HSE06 run on corundum (Al2O3), vacancy-Hf pair (V(O)–Hf(Al)), charge -2, spin 1/2, about C1 symmetry, nucleus: Al with 3 O at 1.92 to 2.08 Å, 2.63 Å from the atom with the most spin (remark: the isotropic part lacks core polarization) finished: ²⁷Al isotropic hyperfine coupling constant = 285 MHz, ²⁷Al anisotropic hyperfine constant b (A∥ = a + 2b) = 16.3 MHz
DD-PBE0 on HSE06 geometries run on wurtzite AlN, Zn-Zn pair (Zn(Al)–Zn(Al)), charge +1, spin 3/2, about Cs symmetry, nucleus: Al with 4 N at 1.87 to 1.91 Å, 1.91 Å from the atom with the most spin, mean of 2 alike, the higher in isotropic coupling's size of 2 such (remark: the isotropic part lacks core polarization) finished: ²⁷Al isotropic hyperfine coupling constant = -8.13 MHz, ²⁷Al anisotropic hyperfine constant b (A∥ = a + 2b) = 0.42 MHz
DD-PBE0 on HSE06 geometries run on HfZrO4 in Pc, W-Al pair (W(Hf)–Al(Hf)), polar orthorhombic phase, Hf and Zr in alternate (001) planes, charge -1, spin 1, about C1 symmetry, nucleus: Al with 6 O at 1.89 to 2.13 Å, part of the defect, 3.72 Å from the atom with the most spin (remark: the isotropic part lacks core polarization) finished: ²⁷Al isotropic hyperfine coupling constant = 4.26 MHz, ²⁷Al anisotropic hyperfine constant b (A∥ = a + 2b) = 0.56 MHz
DD-PBE0 on HSE06 geometries run on anatase TiO2 in I41/amd, F-Al pair (F(O)–Al(Ti)), charge +1, spin 1/2, about C1 symmetry, nucleus: Al with 5 O at 1.84 to 1.94 Å and 1 F at 1.90 Å, part of the defect, 1.94 Å from the atom with the most spin (remark: a lower, rearranged state exists; the isotropic part lacks core polarization) finished: ²⁷Al isotropic hyperfine coupling constant = -16.2 MHz, ²⁷Al anisotropic hyperfine constant b (A∥ = a + 2b) = 1.11 MHz
DD-PBE0 on HSE06 geometries run on 3C-SiC in F-43m, Al on Si's site next to C on Si's site, 3C polytype, charge 0, spin 1/2, about Cs symmetry, nucleus: Al with 4 C at 1.95 to 2.19 Å, part of the defect, 2.19 Å from the atom with the most spin (remark: the isotropic part lacks core polarization) finished: ²⁷Al isotropic hyperfine coupling constant = -37.1 MHz, ²⁷Al anisotropic hyperfine constant b (A∥ = a + 2b) = 11.7 MHz
DD-PBE0 on HSE06 geometries run on wurtzite GaN in P63mc, B-Al pair (B(Ga)–Al(Ga)), charge +1, spin 1/2, about Cs symmetry, nucleus: Al with 4 N at 1.88 to 1.89 Å, part of the defect, 1.89 Å from the atom with the most spin (remark: the isotropic part lacks core polarization) finished: ²⁷Al isotropic hyperfine coupling constant = -27.6 MHz, ²⁷Al anisotropic hyperfine constant b (A∥ = a + 2b) = 1.11 MHz
DD-PBE0 on HSE06 geometries run on HfO2 in Pca21, N-Al pair (N(O)–Al(Hf)), charge -1, spin 1/2, on the O site with 3 Hf at a mean 2.10 Å, about C1 symmetry, nucleus: Al with 5 O at 1.92 to 2.09 Å and 1 N at 1.97 Å, part of the defect, 1.97 Å from the atom with the most spin (remark: the electron may be partly the host's own; the isotropic part lacks core polarization) finished: ²⁷Al isotropic hyperfine coupling constant = -36.6 MHz, ²⁷Al anisotropic hyperfine constant b (A∥ = a + 2b) = 0.86 MHz
PBEsol on HSE06 geometries run on monoclinic ZrO2, Cl-Al pair (Cl(O)–Al(Zr)), charge +1, spin 1/2, on the O site with 3 Zr at a mean 2.09 Å, about C1 symmetry, nucleus: Al with 5 O at 1.81 to 2.04 Å and 1 Cl at 2.31 Å, part of the defect, 3.16 Å from the atom with the most spin (remark: this charge is never the stable one; the isotropic part lacks core polarization) finished: ²⁷Al isotropic hyperfine coupling constant = 0.73 MHz, ²⁷Al anisotropic hyperfine constant b (A∥ = a + 2b) = 0.36 MHz